Computed values

monoclinic Ta2WPtSi3Ge [Pm, #6]
functional: PET-OMat-S (machine-learned potential)
bulk modulus B_0: 190 GPa

In2Hf2O7 [C2/m], (010) surface, 4.5 Å film
functional: HSE06@PBE
theoretical smallest valence-to-conduction band gap at the same k-point: 4.189 eV

R8 Ge [R-3, #148], Ga at a substitutional site (site 1 of 2), substitution level 1/32
functional: DFT (PBEsol)
substitution energy E_sub: 0.09 eV

Hf2GaSb3 [P-4m2]
functional: DFT (PBE)
near-Fermi-level density of states (DOS, window half-width ≈ 0.4 eV): 0.380 states/eV per atom